DFT results

[DFT-r2SCAN] LaPtAl11 [C2/m]: mean Bader charge (La) = 1.28 e, mean Bader charge (Pt) = -4.01 e, mean Bader charge (Al) = 0.25 e